Calculated properties

1. sphalerite ZnTe, Zn diffusing interstitially, ion charge: 2, path: the easiest: r2SCAN+rVV10 on a learned potential's paths migration energy barrier 0.32 eV
2. orthorhombic BaV2O6 (space group C222), Ba vacancy hopping, ion charge: 2, path: the easiest: r2SCAN on a learned potential's paths migration energy barrier 1.74 eV
3. ordered zinc blende In0.5Ga0.5As, Mg diffusing interstitially, +2 charge state: HSE06 E_m in the (0 0 1) plane 0.88 eV
4. zircon-type ZrSiO4 (space group I41/amd), Mn diffusing interstitially, +3 charge state, unpaired electrons: 4: r2SCAN ΔE_m ([0 0 1] direction) 0.71 eV, upper-bound estimate of the three-dimensional migration energy barrier 1.74 eV
5. ZrN (space group Fm-3m), Cr migration by the vacancy mechanism, rock-salt, on Zr's site, paired with a vacancy of Zr: r2SCAN (remark: The lowest form has the vacancy as far from the guest as the definition allows, so they may repel, and be kept together only by the definition) migration barrier for 3D percolation 3.62 eV, highest TS energy among impurity hops 1.84 eV
6. TiO2 (space group P42/mnm), Fe migration by the interstitial mechanism, rutile, charge +3, unpaired electrons: 3: HSE06 (remark: The test that the top is a first-order saddle didn't settle; If the spin changes on the way, to 5 unpaired electrons, the barrier in r2SCAN could be as low as 0.20 eV; In HSE06 the form with 5 unpaired electrons is 0.30 eV lower, and its own barrier is 0.24 eV) ΔE_m ([0 0 1] direction) 0.68 eV
7. zinc blende AlAs, P diffusing interstitially, +1 charge state: RPA+ on r2SCAN's orbitals (remark: r2SCAN's gap at that k-point is only 0.22 eV in one structure, and the RPA is unsure at small gaps) migration energy E_m for 3D transport 0.78 eV
8. rhombohedral LiTaO3, Ni diffusing interstitially, neutral: CCSD(T) embedded in RPA+ (remark: this method missed its lab check) E_m in the (0 0 1) plane 0.68 eV